DFT results

crystal	symmetry	theory	remark	volume [Å³/atom]
orthorhombic Pt3Si	-	r2SCAN meta-GGA	-	14.8
NiLi2Co6Zr6	Immm	r2SCAN meta-GGA	-	15.3
Hf3ZnO	Cmcm	HSE06 hybrid DFT	-	16.4
ZrOTe	P4/nmm	r2SCAN+rVV10	-	19.9
PdAg5Sc2In4	I4mm	DFT (PBEsol)	-	19.2
NiSc2Mg2	Fmmm	r2SCAN meta-GGA	-	20.1
NiLaGe3	I4mm	DFT (PBEsol)	-	18.3
Ir2Cr2TiHf3	I4mm	r2SCAN meta-GGA	doubtful	16.4